Q: What does PBEsol give for LiIr2Sn [Fm-3m]?
A: The E_form is -0.25 eV/atom.

Task: estimate the PBE result for InPO4 [P3121] (remark: doubtful: it includes the strain energy of another functional's geometry).
Answer: E_form -1.95 eV/atom